1. amorphous InGaZnO4, Ga atom (bonded to 4 O; 2.42 Å from the defect) at interstitial H (charge +1; as a hydroxyl; nearest metals Zn at 2.3 Å, Ga at 2.4 Å, Zn at 2.8 Å, In at 3.0 Å and Ga at 3.1 Å): DFT (r2SCAN) (remark: such values missed their lab check; a learned potential made the glass; the structure isn't a minimum in HSE06; includes a lasting rearrangement of the glass) ⁷¹Ga quadrupole coupling C_Q (eQV_zz/h) -2.1 MHz, EFG asymmetry parameter η 0.41